Task: estimate the DFT-LDA result for the (11-20) surface of Ba2Rh2Zn in R-3m (8.9 Å thick).
Answer: DOS within ~0.2 eV of E_F 0.723 states/eV per atom

Task: estimate the r2SCAN meta-GGA result for the (0001) surface of Mg2CuAl in P63/mmc (12.6 Å thick).
Answer: DOS within ~0.2 eV of E_F 0.320 states/eV per atom

Task: estimate the r2SCAN+rVV10 result for the (110) surface of tungsten dioxide in Fm-3m (8.6 Å thick).
Answer: DOS within ~0.2 eV of E_F 0.913 states/eV per atom

Task: estimate the r2SCAN meta-GGA result for CrIrAl2 in Fm-3m.
Answer: DOS within ~0.2 eV of E_F 0.339 states/eV per atom, mean magnitude of the group velocity on the Fermi surface 3.762 10⁵ m/s, electron spin polarization in an energy window around E_F 69.26 %, modulus of rigidity (Hill average) 60.29 GPa, aggregate Young's modulus Y (VRH) 162.7 GPa and C11 196.8 GPa

Q: What does r2SCAN meta-GGA give for a 2D sheet of NbSe5 in Cmcm (number of layers: 2)?
A: The DOS within ~0.2 eV of E_F is 0.298 states/eV per atom.

Q: What does r2SCAN meta-GGA give for the (001) surface of SrAu3Sn3 in Pmmn (9.5 Å thick) (remark: doubtful)?
A: The DOS within ~0.2 eV of E_F is 0.299 states/eV per atom.

Q: What does HSE06 hybrid DFT give for Sr6ZnBi2 in P-62m?
A: The DOS within ~0.2 eV of E_F is 0.470 states/eV per atom.

Task: estimate the DFT (PBEsol) result for the (110) surface of Heusler YCu2In (6.9 Å thick).
Answer: DOS within ~0.2 eV of E_F 0.593 states/eV per atom